Calculations on Zr3RhGa3Ge2 (P-62m) with r2SCAN yield a magnitude of C_Q(Ge) of 44.8 MHz and a highest Ge NQR frequency of 7.47 MHz.
With r2SCAN, we obtain for La2NiPt4Ga3 (P-4m2) a magnitude of C_Q(Ni) of 11.2 MHz and a highest Ni NQR frequency of 5.62 MHz.
With r2SCAN+U, we obtain for Cs2InPuBr6 (P21/c) a magnitude of C_Q(In) of 14.9 MHz and a highest In NQR frequency of 2.48 MHz.
Calculations on Rb2Ag2ZrSe4 (C222) with r2SCAN+rVV10 yield a magnitude of C_Q(Zr) of 1.19 MHz, a highest Zr NQR frequency of 0.342 MHz, a principal EFG component V_zz at the Se site of 11.4 ×10²¹ V/m² and an asymmetry parameter of the electric field gradient at Se of 0.70.
With r2SCAN+U, we obtain for Tl-2212 (Tl-2212) a magnitude of C_Q(Cu) of 29.2 MHz and a highest Cu NQR frequency of 14.6 MHz.
With r2SCAN+rVV10, we obtain for NaNpH2Cl8 (P-1) a magnitude of C_Q(H) of 0.165 MHz and a highest H NQR frequency of 0.124 MHz.
With r2SCAN, we obtain for La3Pt4In2Ge2 (P-3m1) a magnitude of C_Q(Ge) of 18.7 MHz and a highest Ge NQR frequency of 3.11 MHz.
With r2SCAN, we obtain for Hf4MoS (C2/m) a magnitude of C_Q(S) of 4.78 MHz and a highest S NQR frequency of 2.48 MHz.